DFT results

## Y2Rh3IrGa4 (space group P-4m2)
r2SCAN meta-GGA results
Y-site field-gradient asymmetry parameter: 0.48
principal EFG component V_zz at the Ir site: 23.8 ×10²¹ V/m²
Ir-site field-gradient asymmetry parameter: 0.00
absolute value of the nuclear quadrupole coupling constant of iridium: 469 MHz
frequency of the uppermost Ir NQR line: 235 MHz

## cesium neptunium osmium oxide CsNpOsO6 (space group No. 74)
r2SCAN meta-GGA results
Cs-site field-gradient asymmetry parameter: 0.63
principal EFG component V_zz at the Os site: -17.4 ×10²¹ V/m²
Os-site field-gradient asymmetry parameter: 0.17

## rubidium sodium mercury fluoride Rb4NaHg3F12 (space group No. 229)
r2SCAN meta-GGA results
Hg-site field-gradient asymmetry parameter: 0.00
absolute value of the nuclear quadrupole coupling constant of mercury: 94.7 MHz
frequency of the uppermost Hg NQR line: 47.4 MHz

## intermetallic La2CoPt (space group No. 38)
r2SCAN meta-GGA results
Co-site field-gradient asymmetry parameter: 0.07
principal EFG component V_zz at the Pt site: 18.0 ×10²¹ V/m²
Pt-site field-gradient asymmetry parameter: 0.91

## intermetallic Co4NiPt3 (space group No. 71)
r2SCAN meta-GGA results
Ni-site field-gradient asymmetry parameter: 0.44

## intermetallic CoPtZn2 (space group No. 123)
r2SCAN meta-GGA results
Co-site field-gradient asymmetry parameter: 0.12
principal EFG component V_zz at the Pt site: 15.8 ×10²¹ V/m²
Pt-site field-gradient asymmetry parameter: 0.06

## magnesium chromium iridium boride Mg2CrIr5B2 (space group No. 127)
r2SCAN meta-GGA results
B-site field-gradient asymmetry parameter: 0.28
frequency of the uppermost B NQR line: 0.125 MHz

## intermetallic MoIr3 (space group No. 59)
r2SCAN meta-GGA results
Mo-site field-gradient asymmetry parameter: 0.09

## AgKSeCl6 (space group No. 149)
r2SCAN+rVV10 results
Se-site field-gradient asymmetry parameter: 0.00

## Zr2RuPt5 (space group Pbam)
r2SCAN meta-GGA results
Zr-site field-gradient asymmetry parameter: 0.58
principal EFG component V_zz at the Ru site: -3.44 ×10²¹ V/m²
Ru-site field-gradient asymmetry parameter: 0.01

## yttrium gold oxide Y4Au2O (space group No. 11)
r2SCAN meta-GGA results
O-site field-gradient asymmetry parameter: 0.37

## SnIr2RhMg2Y3 (space group No. 38)
r2SCAN meta-GGA results
Rh-site field-gradient asymmetry parameter: 0.19

## intermetallic Mg3Ag3AuZn2 (space group No. 189)
r2SCAN meta-GGA results
Ag-site field-gradient asymmetry parameter: 0.06

## intermetallic LaIrAl11 (space group No. 12)
r2SCAN meta-GGA results
La-site field-gradient asymmetry parameter: 0.24
principal EFG component V_zz at the Ir site: 2.86 ×10²¹ V/m²
Ir-site field-gradient asymmetry parameter: 0.47

## hafnium platinum aluminum germanide Hf3PtAl3Ge2 (space group No. 189)
r2SCAN meta-GGA results
Hf-site field-gradient asymmetry parameter: 0.52
principal EFG component V_zz at the Pt site: -5.64 ×10²¹ V/m²
Pt-site field-gradient asymmetry parameter: 0.00

## intermetallic BaCa3Pt (space group No. 221)
r2SCAN meta-GGA results
Ca-site field-gradient asymmetry parameter: 0.00